1. free-standing (111) slab of monoclinic (P21/c) ZrO₂ with 5 cation layers, with 1 × (3 O replaced by 2 N) on each face per 49 Å² cell: r²SCAN+rVV10 (remark: not checked against measurements; the k-mesh can miss a band edge) ionisation energy (mean of both faces) 6.30 eV, electron affinity (mean of both faces) 2.31 eV, calculated band gap (counting any surface states) 3.99 eV
2. unsupported (001) nanosheet comprising 6 cationic layers of t-Hf₀.₅Zr₀.₅O₂ (P42/nmc), indexed on a 3.6 × 3.6 × 5.2 Å cell, Hf and Zr in alternate planes, with 1 HF taken up on each face per 26 Å² cell: HSE06 on r²SCAN+rVV10 geometries (remark: not checked against measurements; the film left that phase as it relaxed, and what it became depends on the search; sensitive to the arrangement of H; the k-mesh can miss a band edge) ionisation energy (mean of both faces) 8.76 eV, electron affinity (mean of both faces) 3.04 eV, calculated band gap (counting any surface states) 5.73 eV
3. a free-standing (001) film of 6 cation layers cut from monoclinic (P21/c) HfO2, with 1 × (O replaced by NH) on each face per 26 Å² cell: one-shot HSE06 on r²SCAN+rVV10 orbitals and geometries (remark: not checked against measurements; sensitive to the arrangement of H; the k-mesh can miss a band edge) ionisation energy (mean of both faces) 6.18 eV, electron affinity (mean of both faces) 1.86 eV, calculated band gap (counting any surface states) 4.32 eV